DFT results

r2SCAN+rVV10 gives BiRuO4 in Pna21 a volume per atom of 12.4 Å3/atom.